Crystal; Case; Functional; Remark; Result
clean (111) surface of copper; "reaction AlH3(NMe3) → AlH3* + NMe3* (AlH3(NMe3) = trihydrido(trimethylamine)aluminium) at a full inhibitor layer of butanethiol (bound by BuSH → C4H9S* + ½ H2; 6.1 per nm²), less one molecule per cell,, 1.48 nm² periodic slab model"; rev-vdW-DF2//r2SCAN+rVV10; "not checked against measurements; other bonds change too"; final-state energy with products adsorbed, relative to reactants at infinite separation -0.60 eV
amorphous HfO2 surface bearing 6.7 OH groups per nm²; "reaction [C6H5N]H* + Y(MeCp)3 → [C6H5N]Y(MeCp)2* + MeCpH (Y(MeCp)3 = tris(methylcyclopentadienyl)yttrium) at a full inhibitor layer of aniline (bound by aniline + OH* → C6H6N* + H2O; 4.2 per nm²), 1.19 nm² periodic slab model"; rev-vdW-DF2//r2SCAN+rVV10; "not checked against measurements; from a constrained structure, not a true saddle; one patch of a glass that a learned potential made"; "apparent activation energy relative to the separated reactants 3.09 eV; activation barrier from the adsorbed state 3.86 eV"
pristine TiN(100); "reaction [C5H7O2]* + RuCpEt(CO)2 → Et* + [C5H7O2]Ru(C5H5)(CO)2* (RuCpEt(CO)2 = dicarbonyl(cyclopentadienyl)(ethyl)ruthenium) at a full inhibitor layer of acetylacetone (enol) (bound by Hacac → C5H7O2* + ½ H2; 3.4 per nm²), 10 Pa gas pressure, 1.78 nm² cell"; transition-state theory on optB88-vdW//r2SCAN+rVV10; "not checked against measurements; from a constrained structure, not a true saddle; its electronic state is in doubt; with estimated vibrations"; log10(k/s⁻¹) from the adsorbed state at 250 °C -34.4
bare Ru(0001); "H2 adsorbed on a full inhibitor layer of CF3COOH (bound by CF3COOH → C2O2F3* + ½ H2; 6.3 per nm²), 1.57 nm² cell"; RPBE//r2SCAN+rVV10; r2SCAN+rVV10 missed its lab check on layers' densities and losses; energy change on adsorption of the intact molecule (negative if bound) 0.00 eV
SiO2(101) (α-cristobalite, 4.9 surface Cl/nm²); (cyclopentadienyl)tris(dimethylamido)hafnium adsorbed, 1.63 nm² periodic slab model; transition-state theory on ωB97M-V//r2SCAN+rVV10; not checked against measurements; "150 °C rate constant for desorption as the intact molecule, as log10(k/s⁻¹) 10.9; 250 °C rate constant for desorption as the intact molecule, as log10(k/s⁻¹) 12.4"
clean (110) surface of tungsten; "MoCl5 adsorbed on a full inhibitor layer of phenylphosphonic acid (bound by PhPO3H2 → PC6H6O3* + ½ H2; 2.0 per nm²), less one molecule per cell,, 1.48 nm² periodic slab model"; transition-state theory on rev-vdW-DF2//r2SCAN+rVV10; "not checked against measurements; with estimated vibrations"; "Arrhenius activation energy for molecular desorption (400 °C) 6.05 eV; 250 °C rate constant for desorption as the intact molecule, as log10(k/s⁻¹) -39.6; 400 °C rate constant for desorption as the intact molecule, as log10(k/s⁻¹) -26.6; 550 °C rate constant for desorption as the intact molecule, as log10(k/s⁻¹) -18.4"